- C₁₀H₁₄N₄O₄S [#43]: r2SCAN+rVV10 shear modulus 8.3 GPa, Young's modulus 21.8 GPa, Poisson ratio 0.31, density 1.53 g/cm³, hydrostatic bulk modulus 19.0 GPa, universal anisotropy index 0.37
- LaFeCN [P4/nmm]: DFT-r2SCAN shear modulus 81.0 GPa, Young's modulus 209 GPa, Poisson ratio 0.29, density 7.22 g/cm³, hydrostatic bulk modulus 163 GPa, universal anisotropy index 1.7
- CaMg5Pt2 [Immm]: DFT-r2SCAN shear modulus 24.2 GPa, Young's modulus 63.2 GPa, Poisson ratio 0.31, density 5.30 g/cm³, hydrostatic bulk modulus 54.0 GPa, universal anisotropy index 1.0
- AlFeO₅Ti [#36]: r2SCAN+U shear modulus 87.3 GPa, Young's modulus 229 GPa, Poisson ratio 0.31, density 4.05 g/cm³, hydrostatic bulk modulus 200 GPa, universal anisotropy index 0.34
- Ga₃Ge₂Mg₈ [#65]: DFT-r2SCAN shear modulus 32.8 GPa, Young's modulus 81.1 GPa, Poisson ratio 0.24, density 3.35 g/cm³, hydrostatic bulk modulus 51.1 GPa, universal anisotropy index 0.15
- AlHfTi₂ [#123]: DFT-r2SCAN shear modulus 64.2 GPa, Young's modulus 160 GPa, Poisson ratio 0.25, density 6.98 g/cm³, hydrostatic bulk modulus 104 GPa, universal anisotropy index 1.0
- Pd₂S₄U [#88]: DFT-r2SCAN shear modulus 25.1 GPa, Young's modulus 69.4 GPa, Poisson ratio 0.38, density 7.02 g/cm³, hydrostatic bulk modulus 95.0 GPa, universal anisotropy index 2.6
- Ag₆In₂Sr [#123]: DFT-r2SCAN shear modulus 17.4 GPa, Young's modulus 47.9 GPa, Poisson ratio 0.37, density 8.09 g/cm³, hydrostatic bulk modulus 60.8 GPa, universal anisotropy index 3.8
- Au₄Sr₃ [#71]: DFT-r2SCAN shear modulus 18.9 GPa, Young's modulus 50.1 GPa, Poisson ratio 0.33, density 8.88 g/cm³, hydrostatic bulk modulus 47.2 GPa, universal anisotropy index 0.51
- BaSrGa4 [Immm]: DFT-r2SCAN shear modulus 32.9 GPa, Young's modulus 79.1 GPa, Poisson ratio 0.20, density 5.10 g/cm³, hydrostatic bulk modulus 43.8 GPa, universal anisotropy index 0.20
- MnFeNi6 [P4/mmm]: DFT-r2SCAN shear modulus 106 GPa, Young's modulus 270 GPa, Poisson ratio 0.28, density 8.73 g/cm³, hydrostatic bulk modulus 201 GPa, universal anisotropy index 0.97
- C₂₄H₂₄B₂O₆ [#2]: r2SCAN+rVV10 shear modulus 7.8 GPa, Young's modulus 19.9 GPa, Poisson ratio 0.28, density 1.45 g/cm³, hydrostatic bulk modulus 11.9 GPa, universal anisotropy index 8.6